compound  symmetry  system  method  remark  adsorption energy per Cl atom (against ½ Cl2, negative if bound, without zero-point energy) [eV]
cubic rhodium (Rh)  Fm-3m, cubic  isolated 0.66 nm thick (111) slab, slab of 3 atomic layers, ordered Cl adlayer (8 atoms/nm²) on the top surface  PBEsol on rescaled r²SCAN geometries  not checked against measurements; the adsorbed atoms are so close that they probably repel and overlap  -1.41
cubic ruthenium aluminide (RuAl)  Pm-3m, cubic  isolated 0.78 nm thick (111) slab, 9 atomic planes, Al termination on each side, ordered Cl adsorption on the top surface at 6.5 atoms nm⁻²  PBEsol on rescaled r²SCAN geometries  not checked against measurements  -2.52
cubic molybdenum (Mo)  Im-3m, cubic  isolated 0.73 nm thick (111) slab, slab of 8 atomic layers, ordered Cl adlayer (5.8 atoms/nm²) on the top surface  r²SCAN  not checked against measurements  -3.34
MoSi2  I4/mmm  free-standing 0.59 nm thick (101) film, 6 atomic layers, both faces Si-terminated and cut 0.99 Å above the next Mo layer, with 7.4 Cl atoms/nm² adsorbed in an ordered layer on the top face  r²SCAN  not checked against measurements; the adsorbed atoms are so close that they probably repel and overlap  -2.47